Calculated properties

At the r²SCAN level, P-doped Σ5 (210)[001] symmetric tilt grain boundary of bcc W (A = 0.90 nm² per solute) (remark: this method missed its lab check; may depend strongly on the coverage) shows a segregation energy from a substitutional site in bulk W (negative if bound) (most stable site) of -3.50 eV.